trigonal Cd3MgCu2O6 in P31m by r²SCAN → mean atomic volume 13.8 A^3/atom